## Ru$_{5}$Ni (P$\bar{6}$m2), +3.6% uniaxial strain along [1-100]
PET-OMat-S (machine-learned potential) results
remark: without LO-TO splitting
maximum zone-center phonon frequency (no LO-TO splitting): 261 1/cm

## In2Se5S (P1), -1% uniaxial strain along [001]
rVV10 results
remark: without LO-TO splitting
maximum zone-center phonon frequency (no LO-TO splitting): 270 1/cm

## SrRuO$_{3}$ (monostrontium ruthenate) (I4/mcm)
DFT (PBEsol) results
remark: without LO-TO splitting
maximum zone-center phonon frequency (no LO-TO splitting): 670 1/cm

## gamma-GaSe (R3m), -0.8% uniaxial strain along [11-20]
HSE06+D3 results
remark: without LO-TO splitting
maximum zone-center phonon frequency (no LO-TO splitting): 313 1/cm
observed: unstrained GaSe (γ, R3m): highest zone-centre phonon = 307.4 cm⁻¹ (single crystal, 298 K, A1 mode, Raman scattering)

## ordered Mg$_{0.5}$Hg$_{0.5}$Te (P3m1)
r2SCAN meta-GGA results
remark: without LO-TO splitting
maximum zone-center phonon frequency (no LO-TO splitting): 241 1/cm

## Ni$_{4}$SnSiO$_{8}$ (F$\bar{4}$3m), at 4 GPa
DFT (PBEsol) results
remark: without LO-TO splitting
maximum zone-center phonon frequency (no LO-TO splitting): 747 1/cm

## Ba$_{2}$ScFeO$_{6}$ (Fm$\bar{3}$m)
LC-ωPBE results
remark: not the ground state; without LO-TO splitting
maximum zone-center phonon frequency (no LO-TO splitting): 755 1/cm

## Mn$_{4}$TlAl (Cmmm)
r2SCAN meta-GGA results
remark: without LO-TO splitting
maximum zone-center phonon frequency (no LO-TO splitting): 348 1/cm

## CsMg$_{4}$PAs$_{2}$ (P4/mmm)
r2SCAN meta-GGA results
remark: without LO-TO splitting
maximum zone-center phonon frequency (no LO-TO splitting): 326 1/cm

## SrMgPd$_{2}$ (R$\bar{3}$m)
HSE06 hybrid DFT results
remark: without LO-TO splitting
maximum zone-center phonon frequency (no LO-TO splitting): 271 1/cm

## CuAl2-type Ta$_{2}$Ni, +2% biaxial strain in the (100) plane, other dimensions held
SevenNet-l3i5 (machine-learned potential) results
remark: without LO-TO splitting
maximum zone-center phonon frequency (no LO-TO splitting): 270 1/cm

## KMgBi (P4/nmm)
PET-MAD-S 1.6 (machine-learned potential) results
remark: without LO-TO splitting
maximum zone-center phonon frequency (no LO-TO splitting): 249 1/cm

## La4Mg3Ga (R-3m), +3% uniaxial strain along [1-100], other dimensions held
DFT (PBEsol) results
remark: without LO-TO splitting
maximum zone-center phonon frequency (no LO-TO splitting): 204 1/cm

## Ti$_{3}$S$_{5}$Se (Cm)
r2SCAN+D3(BJ) results
remark: without LO-TO splitting
maximum zone-center phonon frequency (no LO-TO splitting): 376 1/cm

## PtAg$_{3}$ (Pm$\bar{3}$m), +1% uniaxial strain along [001]
vdW-DF2 results
remark: without LO-TO splitting
maximum zone-center phonon frequency (no LO-TO splitting): 141 1/cm

## CsKO$_{2}$Cl (Cm), on the lattice of CsRbO2Cl
HSE06 hybrid DFT results
remark: without LO-TO splitting
maximum zone-center phonon frequency (no LO-TO splitting): 1257 1/cm

## Zr4RhIn (P4/mmm)
DFT (PBEsol) results
remark: without LO-TO splitting
maximum zone-center phonon frequency (no LO-TO splitting): 215 1/cm

## Hf2ZrSe4Te2 (P3m1)
rVV10 results
remark: without LO-TO splitting
maximum zone-center phonon frequency (no LO-TO splitting): 233 1/cm

## SrPbTeO$_{6}$ (P312), +4.5% shear strain between [0001] and [11-20]
DFT (PBEsol) results
remark: without LO-TO splitting
maximum zone-center phonon frequency (no LO-TO splitting): 653 1/cm

## ordered Ge$_{0.5}$Si$_{4.5}$C (Pmm2), +0.8% uniaxial strain along [100]
DFT (PBEsol) results
remark: without LO-TO splitting
maximum zone-center phonon frequency (no LO-TO splitting): 602 1/cm

## VFeCoGa (F$\bar{4}$3m), +1.6% biaxial strain in the (001) plane
SevenNet-0 (machine-learned potential) results
remark: without LO-TO splitting
maximum zone-center phonon frequency (no LO-TO splitting): 202 1/cm

## stannite-type Cu$_{2}$HgSnSe$_{4}$, +1.5% uniaxial strain along [110]
DFT-LDA results
remark: without LO-TO splitting
maximum zone-center phonon frequency (no LO-TO splitting): 227 1/cm

## two-layer pseudowollastonite (monocalcium silicate) (C2/c), -1.2% uniaxial strain along [001]
r2SCAN meta-GGA results
remark: without LO-TO splitting
maximum zone-center phonon frequency (no LO-TO splitting): 1177 1/cm

## Mo$_{4}$Ir$_{3}$Pt (Fmm2)
SevenNet-l3i5 (machine-learned potential) results
remark: without LO-TO splitting
maximum zone-center phonon frequency (no LO-TO splitting): 197 1/cm

## Ti3MoNi2 (P4/mmm)
DFT (PBEsol) results
remark: without LO-TO splitting
maximum zone-center phonon frequency (no LO-TO splitting): 293 1/cm

## stannite Cu$_{2}$HgSiTe$_{4}$
DFT (PBEsol) results
remark: without LO-TO splitting
maximum zone-center phonon frequency (no LO-TO splitting): 348 1/cm

## Nb$_{4}$Mo (I4/m)
DFT (PBEsol) results
remark: without LO-TO splitting
maximum zone-center phonon frequency (no LO-TO splitting): 226 1/cm

## half-Heusler MgPtSb
DFT (PBEsol) results
remark: without LO-TO splitting
maximum zone-center phonon frequency (no LO-TO splitting): 240 1/cm

## TaGe (I4$_{1}$md)
DFT (PBEsol) results
remark: without LO-TO splitting
maximum zone-center phonon frequency (no LO-TO splitting): 262 1/cm

## Zr$_{2}$Co$_{2}$Ag (Immm), -1.5% biaxial strain in the (001) plane
r2SCAN meta-GGA results
remark: without LO-TO splitting
maximum zone-center phonon frequency (no LO-TO splitting): 317 1/cm

## Ba$_{2}$Pd$_{3}$ (Immm)
DFT (PBEsol) results
remark: without LO-TO splitting
maximum zone-center phonon frequency (no LO-TO splitting): 167 1/cm

## BiGaF$_{6}$ (R$\bar{3}$), -1% biaxial strain in the (11-20) plane
DFT (PBEsol) results
remark: without LO-TO splitting
maximum zone-center phonon frequency (no LO-TO splitting): 573 1/cm